DFT results

MgCdSSe (R3m), +1.2% uniaxial strain along [0001]; PBEsol; mean transverse strain -0.359 %
Ge4NH4I, freestanding sheet; HSE06@PBE (remark: doubtful); electron affinity 3.09 eV
tetragonal ordered Na0.5Li0.5CuSe (P4mm); HSE06; calculated smallest direct gap 1.530 eV
LiMgH2 (P4/mmm), at 10 GPa; LDA; density of states within about 0.2 eV of the Fermi level 0.203 states/eV per atom; mean Fermi velocity 6.661 10⁵ m/s
hexagonal ordered V5Ge1.5Si1.5 (P-62m); WC; density of states within about 0.4 eV of the Fermi level 0.842 states/eV per atom
rhombohedral GeSi3C (R3m), (0001) biaxial strain, ε∥ = +3.6%, ε⊥ = 0; MACE-MPA-0 (machine-learned potential); energy relative to the unstrained cell 23.71 meV/atom; mean in-plane stress, positive in tension 5.812 GPa
ZrNbCN (P4/mmm); r2SCAN; density of states within about 0.2 eV of the Fermi level 0.363 states/eV per atom; mean Fermi velocity 7.820 10⁵ m/s
rhombohedral zinc tin nitride (R3m); PBEsol; density 6.522 g/cm³; mean distance to the nearest neighbour 2.037 Å; lattice constant a 3.381 Å; lattice constant c 16.37 Å; mean distance from the Sn site to its 4 nearest neighbours 2.090 Å
trigonal MgCd5O6 (P3m1); BLYP (remark: doubtful: it includes the strain energy of another functional's geometry); energy of formation -1.45 eV/atom
trigonal YLuO3 (P3m1); SevenNet-0 (machine-learned potential); elastic constant C44 73.57 GPa; Poisson's ratio (Hill average) 0.392; longitudinal speed of sound in a polycrystal 5.067 km/s; transverse speed of sound in a polycrystal 2.139 km/s; elastic Debye temperature 303.8 K
hexagonal Ru3Rh (P-6m2), -1.5% equibiaxial strain in (0001); PBEsol; volume 13.0 Å³/atom
trigonal CuZnS2 (P3m1); PBEsol; elastic constant C13 59.21 GPa; elastic constant C33 157.8 GPa; elastic constant C44 21.77 GPa
YScInN3 (P3m1), -2% uniaxial strain along [0001]; PET-OMAD-S (machine-learned potential); energy relative to the unstrained cell 4.577 meV/atom; uniaxial stress, positive in tension -5.616 GPa
Ti3TaSi4 (Pmmm); r2SCAN; density of states within about 0.2 eV of the Fermi level 0.546 states/eV per atom
monoclinic CaTlGaN2 (Cm); PBEsol; mean electron mass 0.12 m_e
Na3V6N11 (P4bm); PBEsol; volume 13.8 Å³/atom